Computed values

When NiAl (CsCl prototype), Σ5 (310)[001] symmetric tilt GB, Cl on Al site (most open Al substitutional site, solute coverage 1/0.78 nm⁻²) is calculated with r²SCAN (remark: not checked against measurements), the segregation energy from a substitutional site in bulk NiAl (negative if bound) is -1.30 eV.